Computed values

According to r2SCAN meta-GGA, a (121)-oriented surface of orthorhombic La₃Cu₄Ge₄ (Immm) has an adsorption energy of whole H2 in r2SCAN of -0.15 eV.